First-principles data

According to GGA-PBEsol, Mg4SnSiO8 (P3m1) has a B_0 of 109 GPa.